First-principles data

We ran ωB97X-D3(BJ) on gaseous NBr⁻ (quartet, in loosely held pieces, anion of: nitrogen monobromide) and found that its ZPE correction is 0.007 eV and its harmonic vibrational frequency is 114 cm-1. When gaseous ZnC10H23NO in the saturated vapor over solid Zn2(C8H18NO)2(Et)2 (C8H18NO has SMILES CC(CC(C)(C)[O-])N(C)C) (molecular crystal, space group P-1, 1 formula unit per primitive cell) is calculated with r2SCAN-D4//rev-vdW-DF2 (remark: the same calculation in rev-vdW-DF2 missed its lab check on differences between like compounds; melting and decomposition are ignored; this method overstates metal-organics' vapor pressures, on average over tenfold), the mole fraction at the temperature giving a vapor pressure of 1 Torr is 8.8e-05. When AlB2 in P6/mmm, #191 (averaged over orientations, single crystal with fully diffuse surfaces) is calculated with RPBE + a Boltzmann size-effect model (remark: not checked against measurements; its bulk resistivity comes from a calculation that missed its lab check), the 295 K resistivity of a 5 nm-thick film is 12.4 μΩ cm, the 295 K resistivity of a 10 nm-thick film is 8.46 μΩ cm, the 295 K resistivity of a 20 nm-thick film is 6.25 μΩ cm and the 295 K resistivity of a 50 nm-thick film is 4.80 μΩ cm. When the gas-phase DEA channel IrO(OH) + e⁻ → IrO⁻ + OH is calculated with CCSD(T)//ωB97X-D3(BJ) (remark: not checked against measurements; some of this molecule's thresholds have a large triples correction), the thermochemical threshold at 0 K is 2.59 eV. When gaseous BH2(OH2) (name: aquadihydridoboron) is calculated with r2SCAN-D4//ωB97X-D3(BJ) (remark: not checked against measurements), the vertical electron detachment energy of the weakly bound anionic fragment complex is 2.40 eV. We ran rev-vdW-DF2 on Mo(CO)6 on Mo(110) with 9.1 preadsorbed CO per nm² (1.75 nm² cell) and found that its shortest Mo-Mo bond length at the adsorbate/surface interface is 2.87 Å, its d(C_ads–Mo_surf), shortest is 2.13 Å, its d(O_ads–Mo_surf), shortest is 2.12 Å, its max. Mo-C bond length (adsorbate) is 2.15 Å and its max. C-O bond length (adsorbate) is 1.35 Å. When t-phase ZrO2 (P42/nmc) with 9.38% Ni (cation-site basis) and 4.69% compensating O vacancies (O-site basis) (stress-free, one quasi-random Zr29Ni3O61 cell) is calculated with LDA (remark: not checked against measurements; the gap is narrow, which makes responses unsure), the direction-averaged optical permittivity is 5.73. We ran rev-vdW-DF2 on a (103)-oriented surface of ZrAl3 in I4/mmm, #139 (outer planes as cut: Zr/Al/Al/Al at depths of 0.0/0.4/0.8/1.2 Å, axes: 4.0 × 4.0 × 17.3 Å) (remark: not checked against measurements) and found that its surface energy γ (at mid-range chemical potentials) is 1.98 J m⁻², its surface energy γ (Al-poor limit) is 1.95 J m⁻² and its surface energy γ (Al-rich limit) is 2.02 J m⁻².